Calculated properties

Formula, Symmetry, Functional, Volume [Å³ per atom]
monoclinic SrLaCrSnO6, "Pc, no. 7", r²SCAN+U, 12.6